DFT results

Calculations on ordered Cs$_{1.5}$Rb$_{0.5}$AuH$_3$ (space group P$\bar{3}$m1, no. 164) with r2SCAN+rVV10 yield an average volume per atom of 24.3 Å³ per atom.